Simulation summary

Task: estimate the MS-B86bl result for hexagonal YNbN2 in P63/mmc, hexagonal.
Answer: D(E) averaged from about 0.2 eV below to about 0.2 eV above E_F 0.011 states/eV per atom